- RhCo2Ni (P4mm): HSE06 magnetization M 1.47 Bohr magnetons per atom
- Ba3ZnNi2O6 (C2, no. 5): OFR2 magnetization M 0.33 Bohr magnetons per atom
- TiNi8 (100) (I4/mmm, no. 139), 7.4 Å film: HSE06 magnetization M 0.56 Bohr magnetons per atom
- UAu2Al2 (Cmme, no. 67): r2SCAN (remark: not the ground state) magnetization M 0.60 Bohr magnetons per atom
- CaBe2Ge2-type TbIr2Si2: r2SCAN+SOC magnetization M 1.22 Bohr magnetons per atom
- FeAsSe (110) (P21/c, no. 14), 11.8 Å film: r2SCAN+rVV10 magnetization M 0.45 Bohr magnetons per atom
- Mg2MnGaN4 (110) (Pmn21, no. 31), 8.5 Å film: WC magnetization M 0.25 Bohr magnetons per atom
- KScRu2O6 (Imm2), (100) surface, 11.3 Å film: PBEsol magnetization M 0.06 Bohr magnetons per atom
- Rh4Co (C2/m, no. 12): r2SCAN magnetization M 0.60 Bohr magnetons per atom
- Ir2InO6 (11-20) (P-31m, no. 162), 10.2 Å film: PBEsol (remark: doubtful: the cells may differ in a second way, such as a distortion that only some of them made, so their differences needn't come from the stated change) magnetization M 0.00 Bohr magnetons per atom
- CoIn2 (100) (Fddd, no. 70), 7.7 Å film: PBEsol magnetization M 0.20 Bohr magnetons per atom
- Sc3MnNi6Cu6 (R3, no. 146): r2SCAN magnetization M 0.26 Bohr magnetons per atom
- ErMn2Si2 (100) (I4/mmm, no. 139), 7.7 Å film: PBEsol magnetization M 1.32 Bohr magnetons per atom
- Fe3Pt2, film with its surfaces parallel to the (001) planes, about 9 Å thick ({100} on the underlying cubic axes): MVS magnetization M 2.04 Bohr magnetons per atom
- MgMnGe (P4/nmm, no. 129): LDA magnetization M 0.57 Bohr magnetons per atom
- Ta5Fe (C2/m, no. 12): r2SCAN+rVV10 magnetization M 0.07 Bohr magnetons per atom
- zircon-type praseodymium chromate(V), (100) face, 3.6 Å film: r2SCAN magnetization M 0.50 Bohr magnetons per atom
- VMoF6 (10-10) (R-3, no. 148), 4.5 Å film: PBEsol magnetization M 0.62 Bohr magnetons per atom
- Pd4Ni (101) (I4/mmm, no. 139), 8.1 Å film: MS1 magnetization M 0.55 Bohr magnetons per atom
- MnNi2 (001) (I41/amd, no. 141), 21.5 Å film: HSEsol magnetization M 1.74 Bohr magnetons per atom
- Co2Ni (I41/amd), (001) surface, 15.5 Å film: r2SCAN magnetization M 1.46 Bohr magnetons per atom
- CoPtCu2 (100) (I4/mmm, no. 139), 7.3 Å film: AM05 magnetization M 0.54 Bohr magnetons per atom
- Fe4Ge, film with its surfaces parallel to the (110) planes, about 9 Å thick: PBEsol magnetization M 1.83 Bohr magnetons per atom
- HoAu2 (I4/mmm), (001) surface, 9.0 Å film: PBEsol magnetization M 1.16 Bohr magnetons per atom
- NpAsTe (P4/nmm): optB86b-vdW+SOC magnetization M 1.05 Bohr magnetons per atom
- PtNiCu3 (010) (Imm2, no. 44), 3.5 Å film: r2SCAN magnetization M 0.17 Bohr magnetons per atom
- Co3Cu (P4/mmm), (110) surface, 7.0 Å film: r2SCAN magnetization M 1.38 Bohr magnetons per atom
- ScFe6Ge4 (R-3m), (0001) surface, 6.5 Å film: r2SCAN (remark: not the ground state) magnetization M 1.51 Bohr magnetons per atom
- Sc2MnGe2 (100) (P4/mbm, no. 127), 9.8 Å film: HSE06 (remark: not the ground state) magnetization M 0.88 Bohr magnetons per atom
- Fe5Rh (100) (C2/m, no. 12), 17.2 Å film: HSE06 magnetization M 2.64 Bohr magnetons per atom
- Co3CuAl2 (11-20) (P3m1, no. 156), 3.9 Å film: PBEsol magnetization M 0.67 Bohr magnetons per atom
- RuIn3, film with its surfaces parallel to the (100) planes, about 10 Å thick, with Tl for the outermost In: HSE06 magnetization M 0.16 Bohr magnetons per atom